Calculated properties

r²SCAN run on Hf₅Sb₃As [P6₃/mcm], (10-12) surface plane finished: surface energy per unit area = 1.05 J m⁻²
r²SCAN run on LaZrAs₂ [R-3m] finished: weighted surface energy of the Wulff shape = 0.71 J m⁻², relative area of the most exposed facet family in the Wulff construction = 100 %, degree of flatness of the equilibrium particle shape = 1, elongation ratio of the Wulff shape = 1.02, Wadell sphericity of the Wulff polyhedron = 0.81, formation energy of a 5-nanometer particle = -1.394 eV/atom
HSE06 run on Zn₈SnS₈Cl₄ [P-42m] finished: calculated bandgap energy = 3.11 eV
r²SCAN run on sulvanite-type copper tantalum telluride, neutral Cu monovacancy finished: change in net spin moment caused by a single vacancy = 0.00 μ_B